Simulation summary

According to r²SCAN, HfPd2Cu in P4/mmm has a heat of formation of -0.57 eV/atom.
According to r²SCAN, Bi2ZnO4 in C2/m has a heat of formation of -1.32 eV/atom.
As measured, Fe2Si (phase not stated) has a formation enthalpy of -77.9 kJ/mol, or -0.269 eV/atom. At the r²SCAN level, diiron silicide in P-62m shows a heat of formation of -0.22 eV/atom.
According to r²SCAN, Tl2Pd2US4 in C2/m has a heat of formation of -0.87 eV/atom.
At the r²SCAN level, HfNiRhAl in F-43m shows a heat of formation of -0.82 eV/atom.
At the r²SCAN+rVV10 level, Na2BaPbBr6 in R3 shows a heat of formation of -1.75 eV/atom.
According to r²SCAN, Ti3Rh2Zn in P-3m1 has a heat of formation of -0.58 eV/atom.
According to r²SCAN, ZrPd3In2 in P4/mmm has a heat of formation of -0.62 eV/atom.
According to r²SCAN+rVV10, NpPuO6 in P-1 has a heat of formation of -2.79 eV/atom.
According to r²SCAN, Hf2NbAg in P4/mmm has a heat of formation of 0.01 eV/atom.
According to r²SCAN, MgZr5Rh6 in Immm has a heat of formation of -0.81 eV/atom.
According to r²SCAN, RbNa6BiO6 in R-3m has a heat of formation of -1.42 eV/atom.
At the r²SCAN+rVV10 level, La3GaO in C2/m shows a heat of formation of -1.48 eV/atom.
At the r²SCAN+rVV10 level, Cs2Zn2S3 in C2/m shows a heat of formation of -1.17 eV/atom.
At the r²SCAN+U level, Fe6OF11 in P1 shows a heat of formation of -2.44 eV/atom.
At the r²SCAN level, Pd2Si3 in P63/mmc shows a heat of formation of -0.27 eV/atom.
At the r²SCAN level, Y2PtGa8 in P4/mmm shows a heat of formation of -0.58 eV/atom.
According to r²SCAN, Ba2IrPdAl4 in Amm2 has a heat of formation of -0.66 eV/atom.
According to r²SCAN, MgCuAgAu in P4/nmm has a heat of formation of -0.24 eV/atom.
According to r²SCAN+rVV10, Rb2BaUSe4 in P2/m has a heat of formation of -1.77 eV/atom.
According to r²SCAN+U, LaCrReO6 in P-31c has a heat of formation of -2.57 eV/atom.
According to r²SCAN+U, MnP2O7 in P21/c has a heat of formation of -2.25 eV/atom.
According to r²SCAN+U, Li3NiCoMnO6 in C2 has a heat of formation of -1.86 eV/atom.
At the r²SCAN level, La2Pt5B in I4mm shows a heat of formation of -0.98 eV/atom.
At the r²SCAN+rVV10 level, Cs2YPaSe4 in P2/m shows a heat of formation of -1.79 eV/atom.
At the r²SCAN level, Cs6Hg2Cl in P21/c shows a heat of formation of -0.57 eV/atom.
At the r²SCAN level, Ni5AlB2 in Immm shows a heat of formation of -0.31 eV/atom.
According to r²SCAN+rVV10, RbNa2I3 in Immm has a heat of formation of -1.51 eV/atom.
At the r²SCAN level, LaAg2GaGe in P4/nmm shows a heat of formation of -0.46 eV/atom.
At the r²SCAN+rVV10 level, Ba2CaAl2Sb4 in C2/m shows a heat of formation of -0.91 eV/atom.
According to r²SCAN+rVV10, KIBr6 in P1 has a heat of formation of -0.51 eV/atom.
According to r²SCAN, CaAuIn in P-62m has a heat of formation of -0.76 eV/atom.